Simulation summary

| Crystal | System | Functional | Remark | Result |
|---|---|---|---|---|
| dissociation of Al(acac)(CH3)* into Al(CH3)* and acac* (acac = acetylacetonate) at Rh(100) | acac: acetylacetonate | harmonic transition-state theory on optB88-vdW//rev-vdW-DF2 | the same calculation in rev-vdW-DF2 missed its lab check on barriers | log10 of the forward rate coefficient in s⁻¹ at 200 °C 1.2; log10 of the forward rate coefficient in s⁻¹ at 300 °C 3.4; log10 of the forward rate coefficient in s⁻¹ at 400 °C 4.9; log10 of the backward rate constant in site⁻¹ s⁻¹ at 300 °C and unit coverages 8.1 |
| reaction Co(CH2CHCH2)(CO)3* → Co(CO)3* + CH2CHCH2* on Co/Si-terminated CoSi(100) precovered with 5.1 I per nm² | 1.56 nm² cell | harmonic transition-state theory on rev-vdW-DF2 | this method missed its lab check on clean surfaces' barriers; may be too fast, as any rise to the separated fragments isn't counted | log10 of the forward rate coefficient in s⁻¹ at 200 °C 3.7; log10 of the forward rate coefficient in s⁻¹ at 300 °C 4.9; log10 of the forward rate coefficient in s⁻¹ at 400 °C 5.8 |
| reaction Al(CH3)2Cl* → Al(CH3)Cl* + CH3* on Al/Ni-terminated NiAl(110) precovered with 1.2 iPr-dad per nm² | 1.64 nm² cell, iPr-dad: 1,4-diisopropyl-1,4-diazabutadiene | harmonic transition-state theory on rev-vdW-DF2 | this method missed its lab check on clean surfaces' barriers; may be too fast, as any rise to the separated fragments isn't counted | log10 of the forward rate coefficient in s⁻¹ at 200 °C 7.9; log10 of the forward rate coefficient in s⁻¹ at 300 °C 8.7; log10 of the forward rate coefficient in s⁻¹ at 400 °C 9.3; log₁₀ of the reaction probability per gas-surface collision at 300 °C, without blocking by the layer 0.0 |
| reaction Pt(CH2CHCH2)2* → Pt(CH2CHCH2)* + CH2CHCH2* on Si-terminated PtSi(011) (axes b < a < c) precovered with 5.7 Cl per nm² | 1.58 nm² cell | harmonic transition-state theory on r²SCAN+rVV10//rev-vdW-DF2 | the same calculation in rev-vdW-DF2 missed its lab check on clean surfaces' barriers; the saddle is mainly another motion than the bond's breaking; may be too fast, as any rise to the separated fragments isn't counted | log10 of the forward rate coefficient in s⁻¹ at 200 °C 8.0; log10 of the forward rate coefficient in s⁻¹ at 300 °C 8.9; log10 of the forward rate coefficient in s⁻¹ at 400 °C 9.6; log₁₀ of the reaction probability per gas-surface collision at 300 °C, without blocking by the layer -3.3 |